{"formula": "Hf9C8O2", "sg": "R-3m", "xc": "r2SCAN+rVV10", "magnetic moment [μB per atom]": 0.00}
{"formula": "HfGe2", "sg": "Cmcm", "xc": "r²SCAN", "magnetic moment [μB per atom]": 0.00}
{"formula": "rhombohedral LaY2O3(OH)Se", "sg": "R-3m", "xc": "optB86b-vdW", "magnetic moment [μB per atom]": 0.00}
{"formula": "monoclinic Y2CuAu3", "sg": "Cm", "xc": "r²SCAN", "magnetic moment [μB per atom]": 0.00}
{"formula": "cubic La3AlO", "sg": "Pm-3m", "xc": "r²SCAN", "magnetic moment [μB per atom]": 0.00}
{"formula": "orthorhombic Co5Ni7ZnSi12", "sg": "Pmm2", "xc": "r²SCAN", "magnetic moment [μB per atom]": 0.07}
{"formula": "hexagonal YAgO2", "sg": "P6_3/mmc", "xc": "r²SCAN", "magnetic moment [μB per atom]": 0.00}
{"formula": "orthorhombic dicobalt triselenide", "sg": "Pbcn", "xc": "optB88-vdW", "magnetic moment [μB per atom]": 0.00}
{"formula": "tetragonal Sr4Mg3NiO4", "sg": "P-4m2", "xc": "r2SCAN+rVV10", "magnetic moment [μB per atom]": 0.00}
{"formula": "tetragonal Mg5Rh2Pd", "sg": "I4/mmm", "xc": "r²SCAN", "magnetic moment [μB per atom]": 0.00}
{"formula": "monoclinic lead(II) metasilicate", "sg": "P2/c", "xc": "r2SCAN+rVV10", "magnetic moment [μB per atom]": 0.00}
{"formula": "tetragonal AlTiSbO6", "sg": "P4_2nm", "xc": "r²SCAN", "magnetic moment [μB per atom]": 0.00}
{"formula": "tetragonal Sc3ZrN4", "sg": "I4/mmm", "xc": "r²SCAN", "magnetic moment [μB per atom]": 0.00}
{"formula": "tetragonal Y3Ni8Ge8", "sg": "P4/mmm", "xc": "r²SCAN", "magnetic moment [μB per atom]": 0.00}
{"formula": "Bi2ScZr4N4", "sg": "P-3m1", "xc": "r²SCAN", "magnetic moment [μB per atom]": 0.00}
{"formula": "triclinic Ba4AgMo5O20", "sg": "P-1", "xc": "r2SCAN+U", "remark": "the magnetic order is undecided", "magnetic moment [μB per atom]": 0.03}